r2SCAN+rVV10 predicts that non-crystalline Ti0.59Pb0.41O1.59 (remark: a learned potential made the glass) has a ρ of 6.125 g/cm3, a Young's modulus of 59.122 GPa, a mean coordination of the cations of 5.444, a bond length (mean) of 2.179 Å and a formation energy per atom (E_form) of -2.678 eV/atom.

a learned potential gives non-crystalline Si0.78Sc0.22O1.89 a ρ of 2.464 g/cm3, a number of atoms per unit volume of 69.142 atoms/nm³ and an average cation CN of 4.284.

r2SCAN+rVV10 predicts that non-crystalline Sb15Si21Te64 (remark: a learned potential made the glass) has a ρ of 4.92 g/cm3.

r2SCAN+rVV10 gives amorphous Al93Sr7 oxynitride with 30% N (remark: a learned potential made the glass) a ρ of 3.275 g/cm3, a Young's modulus of 172.749 GPa, a mean coordination of the cations of 4.515, a bond length (mean) of 1.927 Å and a formation energy per atom (E_form) of -2.612 eV/atom.

r²SCAN gives a-B12Co66Fe22 (remark: a learned potential made the glass) a ρ of 8.28 g/cm3.

r2SCAN+rVV10 predicts that non-crystalline Al0.9Si0.1O1.55 (remark: a learned potential made the glass) has a ρ of 3.13 g/cm3.

r2SCAN+rVV10 predicts that non-crystalline Mg0.39Al0.37Hf0.24O1.425 (remark: a learned potential made the glass) has a ρ of 5.09 g/cm3.

r2SCAN+rVV10 gives amorphous Zn54Ga23In23 oxide (remark: a learned potential made the glass) a ρ of 5.74 g/cm3.